hexagonal Ru₇B₃ in P6₃mc, no. 186, DFT-r2SCAN optimised crystal structure / HSE06 / resistivity–mean free path product for transport along a, constant-λ approximation: 20.3 ×10⁻¹⁶ Ω m² / resistivity–mean free path product for transport along c, constant-λ approximation: 11.2 ×10⁻¹⁶ Ω m² / resistivity × mean free path (constant MFP, based on direction-averaged conductivity): 15.9 ×10⁻¹⁶ Ω m²
hexagonal Pt₂YB in P6₂22, no. 180, DFT-r2SCAN optimised crystal structure / r2SCAN with spin–orbit coupling / resistivity–mean free path product for transport along a, constant-λ approximation: 92.3 ×10⁻¹⁶ Ω m² / resistivity–mean free path product for transport along c, constant-λ approximation: 58.2 ×10⁻¹⁶ Ω m² / resistivity × mean free path (constant MFP, based on direction-averaged conductivity): 77.3 ×10⁻¹⁶ Ω m²